We ran rev-vdW-DF2 on the reaction BHOC(CH3)(CHC(CH3)(O))* → acac* + BH* on Ru(10-11) (acac: acetylacetonate) (remark: not checked against measurements) and found that its reaction energy (each species adsorbed separately) is -0.41 eV.
We ran RPBE//rev-vdW-DF2 on the reaction CH3CH* + O* → CH2CH* + OH* on Mo(321) (remark: not checked against measurements) and found that its reaction energy (each species adsorbed separately) is 0.07 eV.
When the reaction MoOCl4 → MoOCl2* + Cl* + Cl* (in which further bonds part too, opening one of the surface's Si-O bonds) on dried a-SiO$_{2}$ with strained, exposed Si sites and 1.4 free OH/nm² (in-plane cell area 1.45 nm²) is calculated with rev-vdW-DF2//r2SCAN+rVV10 (remark: not checked against measurements; one patch of a glass that a learned potential made; other bonds change too; the slab has a lower form), the reaction energy (from the separated reactants to the adsorbed products) is -3.34 eV.
We ran HSE06-D3(BJ)//r2SCAN+rVV10 with a ωB97M-V cluster correction on the etch step (*Si)SiF3 + H(g) → *Si• + SiHF3(g) (H• breaking the last Si-Si back bond) on Si(111) with every top Si atom bearing a single H (1.15 nm² slab cell) (remark: not checked against measurements) and found that its reaction energy (from the separated reactants to the separated products) is -0.99 eV, its reaction energy (from the separated reactants to the adsorbed products, before desorption) is -1.22 eV and its desorption energy of the gaseous product is 0.23 eV.